Computed values

Task: estimate the r2SCAN meta-GGA result for the Σ51 (1 1 10)[1-10] symmetric tilt grain boundary in bcc W (remark: not checked against measurements).
Answer: work of separation W_sep to relaxed, clean crystal surfaces 6.14 J/m^2 and energy per unit area to cleave the defect-free crystal along the boundary planes 8.44 J/m^2

Q: What does r2SCAN meta-GGA give for the Σ29 (730)[001] symmetric tilt grain boundary in bcc Ta (remark: not checked against measurements)?
A: The work of separation W_sep to relaxed, clean crystal surfaces is 3.85 J/m^2 and the energy per unit area to cleave the defect-free crystal along the boundary planes is 5.48 J/m^2.

Q: What does r2SCAN meta-GGA give for the Σ25 (430)[001] symmetric tilt grain boundary in diamond-cubic C (remark: not checked against measurements)?
A: The work of separation W_sep to relaxed, clean crystal surfaces is 7.66 J/m^2 and the energy per unit area to cleave the defect-free crystal along the boundary planes is 11.44 J/m^2.

Q: What does r2SCAN meta-GGA give for the Σ31 (651)[-111] symmetric tilt grain boundary in diamond-cubic Si (remark: not checked against measurements; may depend on the cell's size)?
A: The work of separation W_sep to relaxed, clean crystal surfaces is 2.82 J/m^2.